DFT results

compound, space group, system, functional, frequency below which phonons contribute 50% of κL [cm^-1], frequency below which phonons contribute 90% of κL [cm^-1]
Zn2PtO4, P4322, at 300 K, r2SCAN, 46, 88